Calculated properties

ThSc2Mg (Fm-3m, #225) by DFT (r2SCAN) -> area-weighted mean surface energy from the Wulff construction 1.10 J m⁻², flatness of the Wulff polyhedron 1, elongation of the Wulff shape 1, sphericity (Wulff construction) 0.98, ΔE_f (5 nm particle) 0.376 eV/atom
La4Bi2Te (I4/mmm, #139) by r2SCAN+rVV10 -> area-weighted mean surface energy from the Wulff construction 0.70 J m⁻², flatness of the Wulff polyhedron 1.2, elongation of the Wulff shape 1, ΔE_f (5 nm particle) -1.082 eV/atom
In3Te2Se2 (R-3m, #166) by r2SCAN+rVV10 -> area-weighted mean surface energy from the Wulff construction 0.248 J m⁻², relative area of the most exposed facet family in the Wulff construction 49 %, flatness of the Wulff polyhedron 2.2, elongation of the Wulff shape 1, sphericity (Wulff construction) 0.81, ΔE_f (5 nm particle) -0.436 eV/atom
AlGeSe3 (R-3, #148) by r2SCAN+rVV10 -> area-weighted mean surface energy from the Wulff construction 0.29 J m⁻², relative area of the most exposed facet family in the Wulff construction 56 %, flatness of the Wulff polyhedron 3.16, elongation of the Wulff shape 1, sphericity (Wulff construction) 0.75, ΔE_f (5 nm particle) -0.561 eV/atom
Sc10Ga3Sb3 (Amm2, #38) by DFT (r2SCAN) -> area-weighted mean surface energy from the Wulff construction 1.30 J m⁻², relative area of the most exposed facet family in the Wulff construction 21 %, flatness of the Wulff polyhedron 1.168, elongation of the Wulff shape 1.02, sphericity (Wulff construction) 0.96, ΔE_f (5 nm particle) -0.590 eV/atom
Pt2Cu (C2/m) by DFT (r2SCAN) -> area-weighted mean surface energy from the Wulff construction 1.786 J m⁻², flatness of the Wulff polyhedron 1.01, elongation of the Wulff shape 1.01, sphericity (Wulff construction) 0.92, ΔE_f (5 nm particle) 0.064 eV/atom
Sb2O(SO4)2 (P4_12_12, #92) by DFT-PBEsol -> area-weighted mean surface energy from the Wulff construction 0.25 J m⁻², relative area of the most exposed facet family in the Wulff construction 58 %, flatness of the Wulff polyhedron 3.725, elongation of the Wulff shape 1, sphericity (Wulff construction) 0.70, ΔE_f (5 nm particle) -1.356 eV/atom
TaMo5 (C2/m, #12) by DFT-PBEsol -> area-weighted mean surface energy from the Wulff construction 3.25 J m⁻², relative area of the most exposed facet family in the Wulff construction 19 %, flatness of the Wulff polyhedron 1, elongation of the Wulff shape 1.01, sphericity (Wulff construction) 0.95, ΔE_f (5 nm particle) 0.310 eV/atom
LaAl2Ge2 (P-3m1, #164) by DFT (r2SCAN) -> area-weighted mean surface energy from the Wulff construction 0.78 J m⁻², relative area of the most exposed facet family in the Wulff construction 44 %, flatness of the Wulff polyhedron 1.036, elongation of the Wulff shape 1, sphericity (Wulff construction) 0.92, ΔE_f (5 nm particle) -0.407 eV/atom
InSn2Te3 (P-3m1, #164), face: (0 0 1) by DFT (r2SCAN) -> area-weighted mean surface energy from the Wulff construction 0.21 J m⁻², relative area of the most exposed facet family in the Wulff construction 55 %, flatness of the Wulff polyhedron 1.1, elongation of the Wulff shape 1, sphericity (Wulff construction) 0.92, ΔE_f (5 nm particle) -0.238 eV/atom
YSc2Si4 (Cmcm, #63) by DFT (r2SCAN) -> area-weighted mean surface energy from the Wulff construction 1.16 J m⁻², relative area of the most exposed facet family in the Wulff construction 26 %, flatness of the Wulff polyhedron 1.01, elongation of the Wulff shape 1.04, sphericity (Wulff construction) 0.94, ΔE_f (5 nm particle) -0.527 eV/atom
Zr3Si2 (P4/mbm) by DFT (r2SCAN) -> area-weighted mean surface energy from the Wulff construction 2.037 J m⁻², flatness of the Wulff polyhedron 1.03, elongation of the Wulff shape 1, sphericity (Wulff construction) 0.96, ΔE_f (5 nm particle) -0.632 eV/atom
Cu4Zn3Ga2 (P4/mmm, #123) by DFT (r2SCAN) -> area-weighted mean surface energy from the Wulff construction 1.20 J m⁻², relative area of the most exposed facet family in the Wulff construction 43 %, flatness of the Wulff polyhedron 1.052, elongation of the Wulff shape 1, sphericity (Wulff construction) 0.93, ΔE_f (5 nm particle) 0.030 eV/atom
LiHf3S6 (P-31m, #162) by rev-vdW-DF2 (remark: with most of the surface rearranged) -> area-weighted mean surface energy from the Wulff construction 0.53 J m⁻², relative area of the most exposed facet family in the Wulff construction 39 %, flatness of the Wulff polyhedron 2.32, elongation of the Wulff shape 1, sphericity (Wulff construction) 0.82, ΔE_f (5 nm particle) -1.545 eV/atom
Ti3ZnN (Pm-3m, #221) by DFT (r2SCAN) -> area-weighted mean surface energy from the Wulff construction 2.14 J m⁻², relative area of the most exposed facet family in the Wulff construction 64.7 %, flatness of the Wulff polyhedron 1, elongation of the Wulff shape 1, sphericity (Wulff construction) 0.92, ΔE_f (5 nm particle) -0.744 eV/atom
Fe3Sn (P6_3/mmc, #194) by DFT-PBEsol -> area-weighted mean surface energy from the Wulff construction 1.535 J m⁻², relative area of the most exposed facet family in the Wulff construction 61 %, flatness of the Wulff polyhedron 1, elongation of the Wulff shape 1.32, sphericity (Wulff construction) 0.91, ΔE_f (5 nm particle) 0.222 eV/atom